| Formula | Space group | Case | Theory | Lowest ω_opt(Γ) (< 0 if imaginary) [cm⁻¹] |
|---|---|---|---|---|
| tetragonal Zn4Sb2S | #123 | - | PET-MAD-S 1.6 (machine-learned potential) | -122.1 |
| rhombohedral BiInS3 | #161 | - | PET-OMAD-S (machine-learned potential) | 49.85 |
| In2GaPAs2 | Cm | -2% biaxial strain in the (001) plane | PBEsol | 52.86 |
| Ga2TeSe | R3m | - | PBEsol+D3 | 50.29 |
| hexagonal HfFeB | #189 | - | MACE-MPA-0 (machine-learned potential) | 108.2 |
| GeSb2Te4 | - | 2D slab | PET-OMat-S (machine-learned potential) | 29.80 |
| Cs4TiSnCl12 | P4/mmm | - | PET-MAD-S 1.6 (machine-learned potential) | 40.85 |
| hexagonal Ba2Hf2As3Br3 | #187 | - | PET-OMat-S (machine-learned potential) | -31.95 |